DFT results

Ba2SrPbTe4 (space group P2/m) / PET-MAD-S 1.6 (machine-learned potential) / V/N 39.6 Å³ per atom
Cu2In (space group Cmcm) / DFT-LDA / V/N 14.1 Å³ per atom
Au2CaSnS3Te (space group No. 8) / r2SCAN meta-GGA / V/N 26.9 Å³ per atom
ordered RbCuTe0.5Se0.5 (space group No. 38) / DFT-LDA / V/N 32.4 Å³ per atom